| Compound | Symmetry | Case | Theory | Remark | Result |
|---|---|---|---|---|---|
| Sn0.244Ge0.756Te | Fm-3m | disordered solid solution | r²SCAN+rVV10 | The cell didn't keep the structure that is given, since the atoms of one kind of site moved 0.16 Å together, so its values are those of a distorted form | mean lengths of the given structures bonds (Ge–Te) 3.05 Å; mean lengths of the given structures bonds (Sn–Te) 3.13 Å |
| Ni0.762Mg1.238Si | Fm-3m | disordered solid solution | DFT (r2SCAN) | The cell didn't keep the structure that is given, since its atoms moved up to 2.8 Å from their sites and it was strained by 13%, so its values are those of a distorted form | mean lengths of the given structures bonds (Mg–Si) 3.01 Å; mean lengths of the given structures bonds (Ni–Si) 2.55 Å |
| Al4C1.875Si1.125 | P1 | disordered solid solution | DFT (r2SCAN) | The cell didn't keep the structure that is given, since its atoms moved up to 1.7 Å from their sites and it was strained by 4%, so its values are those of a distorted form | mean lengths of the given structures bonds (Al–C) 2.06 Å; mean lengths of the given structures bonds (Al–Si) 2.45 Å |
| Ge0.257Cd0.743Te | F-43m | disordered solid solution | r²SCAN+rVV10 | The cell didn't keep the structure that is given, since its atoms moved up to 1.1 Å from their sites, so its values are those of a distorted form | mean lengths of the given structures bonds (Cd–Te) 2.84 Å; mean lengths of the given structures bonds (Ge–Te) 2.85 Å |
| In0.1Cu1.9O | Pn-3m | disordered solid solution | DFT (r2SCAN) | The cell didn't keep the structure that is given, since its atoms moved up to 1.3 Å from their sites, so its values are those of a distorted form | mean lengths of the given structures bonds (Cu–O) 1.85 Å; mean lengths of the given structures bonds (In–O) 2.45 Å |
| Pb0.095Ba0.905TiO3 | P4mm | disordered solid solution | DFT (r2SCAN) | The cell didn't keep the structure that is given, since the atoms of one kind of site moved 0.10 Å together, so its values are those of a distorted form | mean lengths of the given structures bonds (Ba–O) 2.84 Å; mean lengths of the given structures bonds (Pb–O) 2.85 Å |
| Mn0.033B0.967N | P63/mmc | disordered solid solution | r²SCAN+rVV10 | The cell didn't keep the structure that is given, since its atoms moved up to 1.1 Å from their sites, so its values are those of a distorted form | mean lengths of the given structures bonds (B–N) 1.45 Å; mean lengths of the given structures bonds (Mn–N) 1.85 Å |
| Pb0.933Zn0.067Te | Fm-3m | random alloy | r²SCAN+rVV10 | The cell didn't keep the structure that is given, since its atoms moved up to 1.3 Å from their sites, so its values are those of a distorted form | mean lengths of the given structures bonds (Pb–Te) 3.25 Å; mean lengths of the given structures bonds (Zn–Te) 3.36 Å |
| Ti0.375Cd0.625S | P63mc | disordered solid solution | r²SCAN+rVV10 | The cell didn't keep the structure that is given, since its atoms moved up to 1.2 Å from their sites, so its values are those of a distorted form | mean lengths of the given structures bonds (Cd–S) 2.58 Å; mean lengths of the given structures bonds (Ti–S) 2.44 Å |
| Cu0.875Zn0.125WO4 | P2/c | disordered solid solution | DFT (r2SCAN) | The cell didn't keep the structure that is given, since it was strained by 7%, so its values are those of a distorted form | mean lengths of the given structures bonds (Zn–O) 2.15 Å; mean lengths of the given structures bonds (Cu–O) 2.11 Å |
| Y0.533Al3.467C3 | R-3m | disordered solid solution | DFT (r2SCAN) | The cell didn't keep the structure that is given, since its atoms moved up to 1.5 Å from their sites, so its values are those of a distorted form | mean lengths of the given structures bonds (Al–C) 1.99 Å; mean lengths of the given structures bonds (Y–C) 2.31 Å |
| V0.375Pb0.625O | P4/nmm | disordered solid solution | r²SCAN+rVV10 | The cell didn't keep the structure that is given, since its atoms moved up to 1.7 Å from their sites, so its values are those of a distorted form | mean lengths of the given structures bonds (Pb–O) 2.44 Å; mean lengths of the given structures bonds (V–O) 1.96 Å |